Computed values

r²SCAN gives NdGaO3 in Pnma an electron effective mass along a of 0.40 m₀, a me*[010] of 0.52 m₀ and a c-axis electron effective mass of 0.56 m₀.
r2SCAN+rVV10 predicts that monoclinic Ce1 Na3 Np2 Te6 in #12 has an electron effective mass along [10−1] of 1.9 m₀, an electron effective mass along [101] of 3.3 m₀ and a me*[010] of 3.3 m₀.
r²SCAN predicts that CaPt4P6 in C2/c has an electron effective mass along [101] of 0.22 m₀, a me*[010] of 0.42 m₀ and an effective electron mass at 18° to the [10−1] direction of 0.63 m₀.
r²SCAN gives Ca6PN2Br3 in C2/m an effective electron mass at 16° to the [10−1] direction of 0.60 m₀, an effective electron mass at 11° to the [101] direction of 0.67 m₀ and a me*[010] of 0.69 m₀.